Calculated properties

Compound	System	Theory	Remark	Result
the aqueous cleavage of the Si-O bond of Si(OSiH3)3-OH (a cluster model of SiO2) by HO2⁻ (keeping its O-O bond)	3 further explicit waters, etchant at 1 mol/L, associative path	PBE0-D3(BJ)/SMD//B3LYP-D4	this method missed its lab check	log10 of the per-bond transition state theory rate in s⁻¹ at 25 °C in 1 M etchant -0.5
cubic Y2O3	Ge–N defect pair (GeY–NO), charge +3, spin 1/2, on the Y site with 6 O at a mean 2.28 Å, about C1 symmetry, nucleus: Ge with 4 O at 1.85 to 1.94 Å and 1 N at 1.90 Å, part of the defect, 1.9 Å from the atom with the most spin	r2SCAN on HSE06 geometries	-	CQ(⁷³Ge) -10.6 MHz; ∫(ρ↑ − ρ↓) dV over the atom's Voronoi cell -0.007 electrons